TiIrCoAl (F4̄3m), Ni at the Ir position, 1 of 8 replaced | SevenNet-l3i5 (machine-learned potential) | substitution energy 0.28 eV
(112̄0)-oriented PtPd₃ surface (P6̄m2), 4.1-Å-thick slab | r2SCAN | work function 4.81 eV
Sc5Ge3 (P63/mcm) | HSE06 | density of states within about 0.4 eV of the Fermi level 0.416 states/eV per atom
Cu5Al4 (I4/mmm), Pd substituting for Cu (next to 4 Al and 8 Cu), 1 in 15 | PBEsol | density of states within about 0.4 eV of the Fermi level 0.270 states/eV per atom
BeAs₂ (P2₁/c), neutral As self-interstitial, 48-site supercell, μ_As at the As-rich limit | PET-OMat-S (machine-learned potential) | defect formation energy 2.26 eV
ZnInSn (F-43m) | SCAN+rVV10 (remark: doubtful) | density of states within about 0.2 eV of the Fermi level 0.459 states/eV per atom | mean Fermi velocity 11.64 10⁵ m/s
NbMo₃S₂Se₆ (Cm), neutral S-on-Se antisite defect (site 2 of 6), 24-atom simulation cell, with respect to the elemental phases | LDA (remark: doubtful: it includes the strain energy of another functional's geometry) | defect formation energy -0.69 eV
CdV2O6 (Amm2) | WC (remark: doubtful: it includes the strain energy of another functional's geometry) | energy of formation -1.99 eV/atom
CaGe2O5 (Pbam), Br substituting for O (site 1 of 4), 1 in 20 | vdW-DF | calculated widest gap near the Fermi level 1.832 eV | calculated gap between filled and empty levels 0.000 eV
D022 TiAl3 (I4/mmm) | HSEsol | density of states within about 0.4 eV of the Fermi level 0.326 states/eV per atom
(1 0 0)-oriented CdHg₂Zn₂Se₅ surface (Imm2), 6.2-Å-thick slab | SG4 | ionization energy 5.11 eV
MgTa2O6 (P42/mnm), Sc substituting for Ta, 1 in 8 | LDA (remark: doubtful: it includes the strain energy of another functional's geometry) | substitution energy 3.68 eV
BaSrCdPBi (Cmc2₁) | PBEsol | energy of formation -0.87 eV/atom
HfZrVS₆ (P312) | rVV10 | lattice constant a 6.187 Å | lattice constant c 5.766 Å | density 4.457 g/cm³ | mean distance to the nearest neighbour 2.465 Å | mean spacing of the layers 5.766 Å
Sr₃Pd₄Bi₂Sb₂ (P3̄m1), Sn at the Sb position, x_Sn = 25% | HSE06 | density of states within about 0.4 eV of the Fermi level 0.331 states/eV per atom
Ti₃Ni₂Si₄ (C2/m), Ag at the Ni position, 1 of 8 replaced | PBEsol | substitution energy 2.31 eV
HfNi₂Si₂ (I4/mmm), Ge at the Si position, 1 of 18 replaced | HISS | density of states within about 0.4 eV of the Fermi level 0.301 states/eV per atom
V₂Se (P4/nmm) | TM | density of states within about 0.4 eV of the Fermi level 0.787 states/eV per atom
Cu4TlIn3Te8 (C2) | PBEsol | volume 29.9 Å³/atom
CdHg2S3 (Cmc21) | r2SCAN | hole mass (harmonic mean over directions) 0.166 m_e
Cr₂Rh₂C, film with its surfaces parallel to the (101̄1) planes, ~9 Å thick, indexed on the ordered crystal's axes | PBEsol | work function 4.71 eV
Ti₇VC₄ (R3m), neutral Ti vacancy defect (site 1 of 3), 24 atoms per supercell | r2SCAN | density of states within about 0.4 eV of the Fermi level 0.606 states/eV per atom
UNi₃Pt₂ (Imm2) | rVV10 | volume 15.5 Å³/atom
ScMnF5 (C2/c), neutral F interstitial, 28-atom cell, from the pure elements | PBEsol | defect formation energy -3.26 eV